{"formula": "amorphous Ga-Zn oxide (Ga:Zn = 1:2)", "case": "Ga atom (neighbours O at 1.83, 1.83 and 1.84 Å; nearest metal Zn at 2.91 Å; 1.91 Å from the defect) at an O vacancy (charge +1; the missing O was bonded to 3 Ga and 1 Zn; nearest metals Ga at 1.7 Å, Ga at 1.9 Å, Ga at 2.3 Å, Zn at 2.4 Å and Ga at 3.1 Å)", "xc": "HSE06 on r2SCAN geometries", "remark": "a learned potential made the glass; this form is never the stable one in HSE06", "net s spin on the atom (in its PAW sphere) [electrons]": 0.023, "net p spin on the atom (in its PAW sphere) [electrons]": 0.055, "net d spin on the atom (in its PAW sphere) [electrons]": 0.015}
{"formula": "reaction Si2Cl6* → 2 SiCl3* on Ni/Si-terminated NiSi(111) precovered with 1.9 dmap per nm²", "case": "1.54 nm² cell, dmap: 1-dimethylamino-2-propoxide", "xc": "harmonic transition-state theory on optB88-vdW//rev-vdW-DF2", "remark": "the same calculation in rev-vdW-DF2 missed its lab check on clean surfaces' barriers; the layer has a lower arrangement that the search missed; only an estimate, as no saddle converged; may be too fast, as any rise to the separated fragments isn't counted", "log10 of the forward rate constant in s⁻¹ (200 °C)": 1.8, "log10 of the forward rate constant in s⁻¹ (300 °C)": 3.9, "log10 of the forward rate constant in s⁻¹ (400 °C)": 5.5, "log10 of the reaction probability per collision from the gas (300 °C, if the layer doesn't block it)": -6.5}
{"formula": "Si-I", "case": "aluminum–gallium complex (Al_Si–Ga_Si), M_tot = 1 μ_B at q = -1, M_tot = 0 μ_B at q = -2", "xc": "r2SCAN meta-GGA", "remark": "the pair isn't bound at some charges; this method missed its lab check", "transition level above valence band (-1/-2) [eV]": 0.73, "transition level below conduction band (-1/-2) [eV]": 0.04}
{"formula": "amorphous phase of InGaZnO4", "case": "reaction In-O + HBr → In-Br + H-O of one molecule with one In-O bond, 2.07 Å bond (low-product choice), In attacked with 6 O neighbours, leaving O with 1 Ga and 2 In neighbours at 98° and 159° to the bond", "xc": "PBE0-D3(BJ) on r2SCAN+rVV10 geometries", "remark": "the same calculation in r2SCAN+rVV10 missed its lab check on reaction energies; a learned potential made the glass; other bonds change too; the search is unsure in glasses with a metal; the molecule falls apart with no barrier", "reaction energy (from the free gas and the empty glass, negative if favourable) [eV]": -0.40}